Calculated properties

PBEsol predicts that the (100) surface of CoCu [C2/m] (12.1 Å film) has a surface energy of 2.04 J/m².

r2SCAN gives the (100) facet of Si$_{4}$C [I$\bar{4}$m2] (3.5 Å thick layer) (remark: doubtful: it includes the strain energy of another functional's geometry) a surface energy of 1.03 J/m².

PBE gives the (0001) surface of GaAlO3 [R-3] (17.7 Å film) (remark: doubtful: it includes the strain energy of another functional's geometry) a surface energy of 1.01 J/m².

PET-OMat-S (machine-learned potential) gives the (001) surface of In [Im-3m] (5.7 Å film) a surface energy of 0.41 J/m². In the lab, In (I4/mmm) shows a mean surface energy of 0.63 J/m² (generally measured just below melting point).

revPBE gives the (110) facet of niobium phosphide (NbP) [I4$_{1}$md] (5.9 Å thick layer) (remark: doubtful: it includes the strain energy of another functional's geometry) a surface energy of 2.00 J/m².

PET-OMat-S (machine-learned potential) predicts that the (010) facet of Sr$_{3}$P$_{4}$ [Fdd2] (4.3 Å thick layer) has a surface energy of 0.51 J/m².

PBEsol gives the (110) facet of CoRhFe$_{2}$ [Fm$\bar{3}$m] (4.1 Å thick layer) a surface energy of 2.28 J/m².

rev-vdW-DF2 predicts that the (001) facet of fcc cobalt (5.2 Å thick layer) (remark: doubtful: it includes the strain energy of another functional's geometry) has a surface energy of 2.93 J/m². When Co (Fm-3m) is measured, the mean surface energy is 2.282 J/m² (high temperature, near melting point).

PET-OMat-S (machine-learned potential) predicts that the (11$\bar{2}$0) facet of NiCo [P$\bar{6}$m2] (8.6 Å thick layer) has a surface energy of 2.51 J/m².

MACE-MPA-0+D3(BJ) (machine-learned potential) predicts that the (010) facet of Zn$_{2}$MgO$_{3}$ [Imm2] (9.7 Å thick layer) has a surface energy of 1.27 J/m².

PBE+D4 gives the (010) facet of gold(III) oxide (Au$_{2}$O$_{3}$) [Fdd2] (9.6 Å thick layer) (remark: doubtful: it includes the strain energy of another functional's geometry) a surface energy of 1.41 J/m².

PBEsol gives the (100) facet of Fe$_{5}$Mn [C2/m] (10.2 Å thick layer) a surface energy of 3.15 J/m².